First-principles data

Pb3Se2Te in P-3m1; DFT (PBEsol); a: 4.395 angstrom; lattice parameter c: 10.76 angstrom; density: 8.373 g/cc; average distance from each atom to its closest neighbor: 3.083 angstrom
GaMn6Si3Sn2 in Cmmm, under 4 GPa; DFT (PBEsol); a: 3.995 angstrom; lattice parameter b: 11.97 angstrom; lattice parameter c: 6.217 angstrom; density: 8.057 g/cc; average distance from each atom to its closest neighbor: 2.441 angstrom; shortest Mn–neighbor distance in the first coordination shell: 2.365 angstrom
Ga5Sb3Te3 in Pmm2; DFT (r2SCAN); a: 4.282 angstrom; lattice parameter b: 12.84 angstrom; lattice parameter c: 6.115 angstrom; density: 5.415 g/cc; average distance from each atom to its closest neighbor: 2.624 angstrom; Ga–neighbour distance averaged over the 4 closest atoms: 2.651 angstrom
Ga4Pt3Sr in P4/mmm; DFT (PBEsol); a: 4.244 angstrom; lattice parameter c: 8.348 angstrom; density: 10.51 g/cc; average distance from each atom to its closest neighbor: 2.628 angstrom
B5N4P in I-4; DFT (r2SCAN); a: 6.049 angstrom; lattice parameter c: 3.823 angstrom; density: 3.349 g/cc; average distance from each atom to its closest neighbor: 1.619 angstrom
As3BGa2 in I-4m2, (001)-plane biaxial strain: -1.5%; DFT (r2SCAN); a: 3.717 angstrom; lattice parameter c: 16.63 angstrom; density: 5.418 g/cc; average distance from each atom to its closest neighbor: 2.284 angstrom; shortest B–neighbor distance in the first coordination shell: 2.181 angstrom; largest B–ligand distance in the first coordination shell: 2.181 angstrom
Al2CFe2Y in P4/mmm; DFT (PBEsol); a: 3.816 angstrom; lattice parameter c: 5.503 angstrom; density: 5.523 g/cc; average distance from each atom to its closest neighbor: 2.213 angstrom; Fe–neighbour distance averaged over the 2 closest atoms: 1.908 angstrom
ordered In0.25Ga0.25Al0.5N in P-42m; DFT (r2SCAN); a: 4.558 angstrom; lattice parameter c: 4.558 angstrom; density: 5.165 g/cc; average distance from each atom to its closest neighbor: 1.944 angstrom